Simulation summary

When the recoil ejection of SiBr from the surface of initially clean asymmetric-dimer Si(100)-p(2×2) with Br added to a coverage of 5.1 × 10¹⁴ atoms/cm² (single 17.2 eV recoil event, entire SiBr fragment knocked perpendicularly away from the surface, initially held by 3 Si–Si bonds with its Si atom 2.10 Å lower than the highest atom, lateral cell area 1.18 nm², 0 K) is calculated with r2SCAN molecular dynamics, the greatest force pulling the SiBr back is 4.58 eV/Å, the rise of the SiBr at the greatest force is 1.20 Å, the angle of its flight from the normal (as the SiBr comes clear) is 4 degrees, the kinetic energy of its lateral motion (as the SiBr comes clear) is 0.04 eV, the kinetic energy of its rotation and vibration (as the SiBr comes clear) is 0.66 eV and the kinetic energy of the slab (as the SiBr comes clear) is 0.51 eV.